Calculated properties

Within PET-OMAD-S (machine-learned potential), ZrPdGe (P-6m2) is found to have a Debye temperature derived from elastic moduli of 346.5 K.
ordered Cs0.25K0.25Na0.5MgP (I4mm) was studied in WC (remark: doubtful: it includes the strain energy of another functional's geometry), where its ΔE_f equals -0.66 eV/atom.
Within MACE-MPA-0 (machine-learned potential), Sc4SnTe3 (Pm-3m) (on the lattice of Sc4GeTe3) is found to have an arithmetic mean of the Voigt and Reuss shear moduli of 38.85 GPa, a Hill Young's modulus E_H of 98.35 GPa, an elastic stiffness coefficient c11 of 175.1 GPa, an elastic stiffness coefficient c12 of 17.46 GPa, an elastic stiffness coefficient c44 of 23.15 GPa and a Poisson's ratio (Hill) of 0.266.
C3H8ClNO4 (P21/c) was studied in PBEsol+D3(BJ) (remark: doubtful), where its hole effective mass (harmonic mean over directions) equals 6.237 m_0.